Calculated properties

Calculations on F at the asymmetric 104° grain boundary (2 -3 5)/(-1 0 -1) in MnP-type NiSi (lowest-energy solute arrangement identified, 3.16 per nm²) with LAK + Landauer transport (remark: the same calculation in r2SCAN missed its lab check on pure metals' clean boundaries; the solute changed the boundary's structure; may depend on the cell's size; may not be converged) yield a specific resistance added to the clean boundary's of 0.21 fΩ m², a specific resistance of 2.22 fΩ m², a mean electron reflection probability (incident from the (2 -3 5) grain) of 55.4 %, a mean electron reflection probability (incident from the (-1 0 -1) grain) of 58.5 % and a Landauer conductance per area of 0.2561 ×10¹⁵ S/m².
With B2GP-PLYP-D3(BJ)//ωB97X-D3(BJ), we obtain for the gas-phase dissociative ionization e⁻ + GeMe3(Me-amd) → GeMe2(Me-amd) + CH3⁺ + 2 e⁻ (Me-amd: N,N'-dimethylacetamidinato) (remark: not checked against measurements) a thermochemical threshold energy at 0 K of 13.14 eV.